rev-vdW-DF2 predicts that CH3CH(CH3)NCCH3 adsorbed on the Al-terminated θ-CuAl2(001) surface has a shortest bond from adsorbate C to surface Al of 2.08 Å, a shortest bond from adsorbate N to surface Al of 1.89 Å, a longest C-C bond length within the adsorbate of 1.54 Å and a longest C-N bond length within the adsorbate of 1.47 Å.

rev-vdW-DF2 gives the CH3CCH adsorbate on the Al/Sc-terminated Al3Sc(111) facet a shortest bond from adsorbate C to surface Al of 2.02 Å, a shortest bond from adsorbate C to surface Sc of 2.40 Å, a C-H bond length within the adsorbate of 1.10 Å and a longest C-C bond length within the adsorbate of 1.51 Å.

rev-vdW-DF2 gives the CCCCC adsorbate on the Al/Rh-terminated RhAl(110) facet a shortest bond from adsorbate C to surface Al of 1.92 Å, a shortest bond from adsorbate C to surface Rh of 2.10 Å and a longest C-C bond length within the adsorbate of 1.31 Å.

rev-vdW-DF2 gives CCN adsorbed on Al-terminated RuAl(100) a shortest bond from adsorbate C to surface Al of 1.97 Å, a shortest bond from adsorbate N to surface Al of 1.97 Å, a C-C bond length within the adsorbate of 1.35 Å and a C-N bond length within the adsorbate of 1.22 Å.

rev-vdW-DF2 predicts that Cp adsorbed on Al-terminated γ-TiAl(110) has a shortest bond from adsorbate C to surface Al of 2.31 Å and a longest C-C bond length within the adsorbate of 1.44 Å.

r2SCAN+rVV10 predicts that CF adsorbed at the bare (110) facet of NiAl (coverage 1.08 per nm², intact) (remark: at best metastable, as a reacted form is lower in r2SCAN+rVV10) has a shortest bond from adsorbate C to surface Al of 2.16 Å, a shortest bond from adsorbate C to surface Ni of 1.90 Å and a largest change in C-F bond length on adsorption of 0.105 Å.

rev-vdW-DF2 predicts that CHCHCH adsorbed on Al/Co-terminated CoAl(110) has a shortest bond from adsorbate C to surface Al of 2.00 Å, a shortest bond from adsorbate C to surface Co of 2.05 Å, a longest C-H bond length within the adsorbate of 1.13 Å and a C-C bond length within the adsorbate of 1.43 Å.

r2SCAN+rVV10 predicts that AlMe3 adsorbed on bare amorphous Al2O3 (coverage 0.90 per nm², intact) (remark: one small patch, and a learned potential made the glass; at best metastable, as a reacted form is lower in r2SCAN+rVV10) has a shortest bond from adsorbate C to surface Al of 2.05 Å, a shortest bond from adsorbate Al to surface O of 1.80 Å and a largest change in Al-C bond length on adsorption of 0.311 Å.

rev-vdW-DF2 gives CH3N(CH2)CH3 adsorbed on the (110) facet of Al3Ti with Al as the terminating layer a shortest bond from adsorbate C to surface Al of 2.06 Å, a shortest bond from adsorbate N to surface Al of 2.07 Å and a longest C-N bond length within the adsorbate of 1.51 Å.